{"compound": "Mg4Pd5Sb4 (magnesium palladium antimonide)", "space_group": "R3m", "method": "r2SCAN+rVV10", "volume [Å³/atom]": 19}
{"compound": "intermetallic LiRh2Bi", "space_group": "Fm-3m", "method": "r²SCAN", "volume [Å³/atom]": 16}
{"compound": "TlPO3", "space_group": "P-421c", "method": "r²SCAN", "formation energy [eV/atom]": -2.0}
{"compound": "Ta3O6N", "space_group": "Cm", "method": "r2SCAN+rVV10", "formation energy [eV/atom]": -2.8}
{"compound": "CaCu2O4", "space_group": "I41/a", "system": "element: Cu", "method": "PBEsol+U+V (U and V by linear response)", "largest moment of an atom by PBEsol+U+V [μB]": 0.00}
{"compound": "cubic perovskite BaSnO3", "method": "a search for surface states (r2SCAN)", "theoretical semilocal surface band gap [eV]": 0.58}
{"compound": "Ba5O4", "space_group": "I4/m", "method": "r²SCAN", "density [g/cm³]": 5.69, "energy above competing phases [meV/atom]": 73, "cohesive energy [eV/atom]": 4.78, "states at Fermi level [per eV per atom]": 0.32}
{"compound": "In4SnSe4 (indium tin selenide)", "space_group": "Pa-3", "system": "interstitial Na (Na_i)", "method": "a hydrogen-like model (on r2SCAN's band mass)", "remark": "a hydrogen-like estimate", "defect's donor level, below the conduction-band bottom [eV]": 0.01, "defect's deepest level, from the nearer band edge [eV]": 0.01}